Simulation summary

When the TiTaCAl (112̄0) surface [R3m] (9.2 Å film) is calculated with optB88-vdW (remark: doubtful: it includes the strain energy of another functional's geometry), the E_surf is 2.6 J/m^2.